Computed values

## gas-phase conversion of SiH2I2 to SiH2IOOH via protonolysis by H2O2 with release of HI
r2SCAN-D4//ωB97X-D3(BJ) results
ΔH_rxn at 298 K: -14.9 kJ/mol

## gas-phase conversion of Pt(CH3)Cl(CO)2 to PtCl2(CO)2 via protonolysis by HCl with release of CH4
ωB97M-V//ωB97X-D3(BJ) results
remark: this method missed its lab check on transition metals' reaction enthalpies
ΔH_rxn at 298 K: -63.6 kJ/mol
ΔG_rxn (100 °C, 1 bar): -57.7 kJ/mol
ΔG_rxn (200 °C, 1 bar): -56.2 kJ/mol
ΔG_rxn (300 °C, 1 bar): -54.5 kJ/mol
ΔG_rxn (400 °C, 1 bar): -52.6 kJ/mol

## metathesis reaction MoO(CH3)3Cl + Al(CH3)3 → MoO(CH3)4 + Al(CH3)2Cl in the gas phase
r2SCAN-D4//ωB97X-D3(BJ) results
remark: not checked against measurements
ΔH_rxn at 298 K: 5.6 kJ/mol

## gas-phase ligand exchange Ti(N(CH3)2)2Cl2 + SiH3N(CH3)2 → Ti(N(CH3)2)3Cl + SiH3Cl
r2SCAN-D4//ωB97X-D3(BJ) results
remark: not checked against measurements
ΔH_rxn at 298 K: 27.5 kJ/mol

## Pt(CH3)2 + GeH4 → PtH(GeH3)(CH3)2 (gas phase, oxidative addition)
CCSD(T)//ωB97X-D3(BJ) results
remark: the same calculation in ωB97M-V missed its lab check on transition metals' reaction enthalpies; a species has a lower, rearranged form; the bond is only partly broken in the product
ΔH_rxn at 298 K: -84.4 kJ/mol

## the gas-phase ligand exchange WH2(O)F2 + AlH3 → WH3(O)F + AlH2F
CCSD(T)//ωB97X-D3(BJ) results
remark: not checked against measurements
ΔH_rxn at 298 K: -105.8 kJ/mol

## gas-phase protolysis Ti(N(CH3)2)2Cl2 + HCOOH → Ti(N(CH3)2)2(HCOO)Cl + HCl
ωB97M-V//ωB97X-D3(BJ) results
remark: this method missed its lab check on transition metals' reaction enthalpies
ΔH_rxn at 298 K: 10.8 kJ/mol
ΔG_rxn (100 °C, 1 bar): 25.1 kJ/mol
ΔG_rxn (200 °C, 1 bar): 28.6 kJ/mol
ΔG_rxn (300 °C, 1 bar): 31.9 kJ/mol
ΔG_rxn (400 °C, 1 bar): 35.0 kJ/mol

## gas-phase conversion of RuOF4 to RuO(HCOO)F3 via protonolysis by HCOOH with release of HF
CCSD(T)//ωB97X-D3(BJ) results
remark: the same calculation in ωB97M-V missed its lab check on transition metals' reaction enthalpies
ΔH_rxn at 298 K: -37.5 kJ/mol